1. CaRhSi (No. 129), As replacing Si, 1 in 8: DFT (r2SCAN) mean density of states in a window of roughly ±0.4 eV centred on EF 0.485 states/eV per atom
2. Co6BSiGe (P-6): PBEsol+SOC mean density of states in a window of roughly ±0.4 eV centred on EF 1.118 states/eV per atom, largest single-site spin moment (m_max) 0.941 μB, maximum on-site orbital magnetic moment (absolute value) 0.035 μB, mixing energy relative to Co6BSi2 and Co6BGe2 in the P-62m structure 1.938 meV per atom